Computed values

Task: estimate the r²SCAN+rVV10 result for Pb2SO (space group Pmc21) (remark: doubtful: the cell and its end members may not have kept one structure).
Answer: PbO–PbS mixing energy (Pbcm endmembers as reference) 181.6 meV/atom